Simulation summary

Compound; Symmetry; System; Functional; Remark; Formation energy [eV/atom]
HfZrTi2N4; R-3m; -; PET-MAD-S 1.6 (machine-learned potential); -; -1.94
TaTiV2Si8; C222; -; PET-OMat-S (machine-learned potential); -; -0.49
W2MoS6; Cm; -; optB88-vdW; doubtful: it includes the strain energy of another functional's geometry; -1.05
Ge2NBr; Pmn21; -; LDA; doubtful: it includes the strain energy of another functional's geometry; -0.25
In6PNAs2Sb2; Cm; -; r2SCAN; -; -0.17
PbCdSnTe3; P3m1; -; PBEsol; -; -0.29
In2Al4Ga2As5N3; Pm; -; r2SCAN+D4; doubtful: it includes the strain energy of another functional's geometry; -0.43
TaNb2C3; P-3m1; -; PBE; -; -0.65
In3AlAs4; Pm; -; PET-OMat-S (machine-learned potential); -; -0.28
Cs2FI; P4/mbm; -; PW91; doubtful: it includes the strain energy of another functional's geometry; -2.11
VTaC2; P4/mmm; -; PBE; -; -0.54
WGeSi; I4mm; -; PBEsol; -; -0.22
Sb2S3; Pnma; isolated sheet, 1-layer slab; PBE+D3(BJ); -; -0.24
HfTiSi4; C2/m; -; revPBE; doubtful: it includes the strain energy of another functional's geometry; -0.50
ZrSn2S3Se3; Cm; -; LDA; doubtful: it includes the strain energy of another functional's geometry; -0.73
KRb2Bi; F-43m; -; r2SCAN+D3(BJ); doubtful: it includes the strain energy of another functional's geometry; -0.51